DFT results

Se2Te in R-3m, no. 166, sheet, 3 ML; PBEsol+D3(BJ); ionization potential: 5.57 eV
AgScY2 in P4/mmm, no. 123; r2SCAN+rVV10; mean density of states in a window of roughly ±0.2 eV centred on E_F: 1.466 states/eV per atom; avg. Fermi velocity v_F: 2.335 10⁵ m/s
Mg2O7V2(110) in C2/m, no. 12, slab thickness = 5.0 Å; SevenNet-0 (machine-learned potential); γ_surf: 0.51 J/m²
ScAu4Zn2Al in R-3m, neutral Au-on-Sc antisite, 32-atom cell; AM05; mean density of states in a window of roughly ±0.4 eV centred on E_F: 0.345 states/eV per atom
Zn in R-3m, no. 166, cadmium at a substitutional site (site 1 of 2), 16.7% Cd substitution; AM05; mean density of states in a window of roughly ±0.4 eV centred on E_F: 0.270 states/eV per atom
MnRh5Se8 in I-4m2, no. 119, iridium incorporated on the rhodium sublattice (4-fold site), 1/10 substitution; HSE06 (remark: doubtful); net μ_spin per cell: 4 Bohr magnetons; largest on-site spin moment: 4.164 Bohr magnetons
MoRhTi3 in Cmcm, no. 63; PBEsol; mean density of states in a window of roughly ±0.2 eV centred on E_F: 0.951 states/eV per atom; isotropic shear modulus μ (Hill approximation): 75.16 GPa; VRH Young's modulus: 197.2 GPa; VRH Poisson's ratio: 0.312; longitudinal acoustic velocity (polycrystalline average): 6.026 km s⁻¹; v_t (polycrystal): 3.149 km s⁻¹
B2 AlNi in Pm-3m, no. 221, molybdenum incorporated on the nickel sublattice, 1/16 substitution; HSE06; mean density of states in a window of roughly ±0.4 eV centred on E_F: 0.344 states/eV per atom
FeSiU in Pnma, no. 62; r2SCAN; heat of formation: -0.26 eV per atom
InS2Y4 in P21/m, no. 11, gallium incorporated on the indium sublattice, 1/4 substitution; r2SCAN; substitutional energy: -0.05 eV
CoGaSn in F-43m, Al substituting for Ga, 1 in 8; HSE06; mean density of states in a window of roughly ±0.4 eV centred on E_F: 0.483 states/eV per atom
AuNaPbTe2 in P-1, no. 2, neutral tellurium monovacancy, 30-site supercell; PBEsol; calculated widest band gap in the vicinity of the Fermi level: 0.764 eV; calculated E_gap (HOMO-LUMO): 0.764 eV